DFT results

With PBEsol, we obtain for a substitutional Sb impurity at the Se site (Sb(Se)) in K2 Pb1 S1 Se1 (P1̄) (1 of 6 replaced) (remark: doubtful: it relaxed to a cell whose proportions differ from the given one's by over 8%) a net spin moment of the cell of 1 μB and a largest spin moment on one atom of 0.273 μB.
With BEEF-vdW, we obtain for the (110) facet of Sc-Pt-Sn compound ScPtSn (F4̄3m) (4.5 Å thin film) a work function of 4.29 eV.
With HSE06, we obtain for a substitutional Ba impurity at the La site (Ba(La)) in CsRbLa₂O₄ (cesium rubidium lanthanum oxide) (P6̄m2) (1 of 8 replaced) a calculated widest gap near the Fermi level of 4.010 eV, a calculated gap between filled and empty levels of 0.000 eV, a net spin moment of the cell of 1 μB and a largest spin moment on one atom of 0.155 μB.
Calculations on a 2D sheet of At2 Pb1 (R3̄m) (1 monolayer) with r2SCAN+rVV10+SOC yield an electron affinity of 4.23 eV.
Calculations on the Nb-Co-Ga-Bi compound Nb₂Co₂GaBi (I4̄2d) with r²SCAN yield a lattice constant a of 5.888 Å and a lattice constant c of 11.72 Å.
Calculations on HfZr7Fe2Ni2As4 (Cm) with r2SCAN+rVV10 yield a density of states within about 0.4 eV of the Fermi level of 0.712 states/eV per atom and an energy of mixing from Zr4FeNiAs2 and Hf4FeNiAs2 in the Pm structure of -3.562 meV/atom.
Calculations on the (001) facet of Al2 As2 Ga1 P1 (Immm) (22.7 Å thin film) with HSE06 (remark: doubtful: it includes the strain energy of another functional's geometry) yield a surface energy of 0.61 J/m2.
With HSE12s, we obtain for a (101) slab of Fe-Pt-Pd compound FePt₄Pd (around 11 Å in thickness) (remark: doubtful) a work function of 4.98 eV.
With HSE06, we obtain for the Ta-Mo compound Ta₃Mo (I4/mmm) a calculated band gap of 0.00 eV.
With r²SCAN, we obtain for Ti2Ni3PdSi2Ge2 (C2) a density of states within about 0.4 eV of the Fermi level of 0.658 states/eV per atom and an energy of mixing from TiNi2SiGe and TiPd2SiGe in the I4mm structure of 15.08 meV/atom.
Calculations on a substitutional Al impurity at the Si site (Al(Si)) (next to 1 Ge, 4 Mo, 4 Si and 1 W) in Ge3 Mo1 Si3 W2 (Fmm2) (1 of 12 replaced) with PBEsol (remark: doubtful: it relaxed to a cell whose proportions differ from the given one's by over 8%) yield a substitution energy of 0.24 eV.
Calculations on Ba4Hg2As3P (Cm) with MACE-MPA-0 (machine-learned potential) yield a transverse speed of sound in a polycrystal of 1.655 km/s and an elastic Debye temperature of 171.2 K.
Calculations on a neutral Sr vacancy (site 1 of 2) in Sr3ZrFe2O9 (P-3m1) (45-atom cell) with WC yield a density of states within about 0.4 eV of the Fermi level of 0.275 states/eV per atom, a spin polarisation near the Fermi level of -5.63 %, a net spin moment of the cell of 20.22 μB and a largest spin moment on one atom of 2.706 μB.
Calculations on ScZr4Cu (P4/mmm) with LDA yield a density of states within about 0.2 eV of the Fermi level of 1.226 states/eV per atom.
With HSE06@PBE, we obtain for K₃ZnH₅ (potassium zinc hydride) (I4/mcm) a calculated band gap of 4.79 eV.
With HSE06, we obtain for the (111) facet of Mg₂Sc₆O (magnesium scandium oxide) (Fm3̄m) (10.4 Å thin film) a calculated band gap of 0.00 eV.